Simulation summary

crystal  symmetry  case  theory  remark  result
gas-phase reaction SbH2(NH2) → SbH2 + NH2  -  -  PBE0-D3(BJ)  -  Sb-N distance to the leaving ligand in the reactant 2.038 Å; total Wiberg-Mayer bond order to the leaving ligand 0.91; relaxed force constant of the bond that breaks 242 N/m; Bader charge on the leaving ligand in the reactant -0.51 e; electronic dissociation energy to unrelaxed fragments 267 kJ/mol
gas-phase ligand exchange between MoOF4 and SiH2Cl2 to form MoOClF3 and SiH2ClF  -  -  transition-state theory with Eckart tunneling on PBE0-D3(BJ)//ωB97X-D3(BJ)  not checked against measurements  log10 of the rate constant in cm³ molecule⁻¹ s⁻¹ (100 °C, high-pressure limit) -22.5; log10 of the rate constant in cm³ molecule⁻¹ s⁻¹ (200 °C, high-pressure limit) -20.8; log10 of the rate constant in cm³ molecule⁻¹ s⁻¹ (300 °C, high-pressure limit) -19.6; log10 of the rate constant in cm³ molecule⁻¹ s⁻¹ (400 °C, high-pressure limit) -18.8
ionizing collision of an electron with a free GaI2 molecule producing GaI + I⁺ + 2e  -  -  PBE0-D3(BJ)//ωB97X-D3(BJ)  not checked against measurements  thermochemical threshold energy at 0 K 11.56 eV
MeSO3H adsorbed on dried amorphous SiO2, with strained, exposed Si and 1.4 free OH per nm²  -  adsorbed without dissociation, 0.69/nm²  rev-vdW-DF2//r2SCAN+rVV10  the same calculation in r2SCAN+rVV10 missed its lab check; one small patch, and a learned potential made the glass; the surface is metastable, as it has a lower form; at best metastable, as a reacted form is lower in r2SCAN+rVV10  adsorption energy (negative if bound) -1.15 eV
InGaZnO4 with an amorphous structure  -  Ga atom (neighbours O at 1.83, 1.85, 1.86 and 1.87 Å; nearest metal Zn at 3.08 Å; 2.39 Å from the defect) at interstitial H (charge 0; as H on metal; nearest metals Zn at 1.7 Å, Ga at 2.4 Å, In at 2.7 Å, Zn at 2.8 Å and Ga at 2.9 Å)  r²SCAN  a learned potential made the glass; the structure isn't a minimum in HSE06; this form is never the stable one in HSE06  net s spin on the atom (in its PAW sphere) -0.002 electrons; net p spin on the atom (in its PAW sphere) -0.004 electrons; net d spin on the atom (in its PAW sphere) 0.000 electrons
Σ13 (510)[001] symmetric tilt grain boundary in CsCl-type NiAl  -  -  LAK + Landauer transport  the same calculation in r2SCAN missed its lab check on pure metals' clean boundaries  specific resistance 0.498 fΩ m²; mean electron reflection probability 32.9 %; Landauer conductance per area 0.6607 ×10¹⁵ S/m²
amorphous In-Ga oxide (In:Ga = 1:1)  -  O atom (bonded to 2 In and 1 Ga; 3.27 Å from the defect) at interstitial H (charge +1; as a hydroxyl; nearest metals In at 2.7 Å, In at 2.7 Å, In at 2.9 Å, Ga at 2.9 Å and In at 3.0 Å)  HSE06 on r2SCAN geometries  such values missed their lab check; a learned potential made the glass  quadrupole coupling C_Q of ¹⁷O 5.69 MHz
second transition state in the aqueous cleavage of the Si-O bond of Si(OSiH3)3-OH (a cluster model of SiO2) by HF with acetic acid  -  3 further explicit waters, etchant at 1 mol/L, its parts already together, associative path; at this point: H transfer  B3LYP-D4/C-PCM  -  Si-O distance (bond to the leaving group) 1.703 Å; magnitude of the imaginary frequency 471 cm-1
amorphous Al2O3 with 7.2 OH groups/nm²  -  C atom (bonded to 2 O and C) of intact adsorbed EtCOOH, adsorbed at an areal density of 0.90/nm²  HSE06 ΔSCF on r2SCAN+rVV10 geometries  one small patch, and a learned potential made the glass; the surface is metastable, as it has a lower form; less sure, as electrons probably drifted into a level that the hole pulls down  core-level C 1s binding energy (from the vacuum level of the adsorbate-free surface, calibrated to one measured line) 295.24 eV
Si0.5Ge0.5(100), with OH on each dimer's Si and H on its Ge, on alternate sides of the row, after replacing 1.6 OH per nm² by F  -  1.23 nm² surface cell  RPBE//r2SCAN+rVV10  one random arrangement of the alloy; r2SCAN+rVV10 missed its lab check on level shifts  shift of the vacuum level from the unmodified surface (against the potential deep in the slab) 0.46 eV
monoclinic HfO2(001) after fluorination, with 7.6 F atoms/nm² in bridge sites  -  C atom (bonded to 3 H and O) of intact adsorbed MeOH, adsorbed at an areal density of 0.95/nm²  PBEsol ΔSCF on r2SCAN+rVV10 geometries  its lab check passed, but had no case like this; one of several forms of this termination; the surface is metastable, as it has a lower form  core-level C 1s binding energy (from the vacuum level of the adsorbate-free surface, calibrated to one measured line) 292.35 eV
diamond cubic silicon  Fd-3m, #227  carbon–vacancy pair (C_Si–V_Si), lowest formation energy configuration for each q  DD-r2SCAN  the spin is unsure  relaxation volume (charge 0) -28.6 Å³; slope of the formation energy with tensile biaxial strain in the (001) plane (charge 0, minimum over orientations) 175 meV/%; slope of the formation energy with tensile biaxial strain in the (001) plane (charge 0, maximum over orientations) 321 meV/%; slope of the formation energy with tensile strain under uniaxial stress along [110] (charge 0, minimum over orientations) 25 meV/%; slope of the formation energy with tensile strain under uniaxial stress along [110] (charge 0, maximum over orientations) 276 meV/%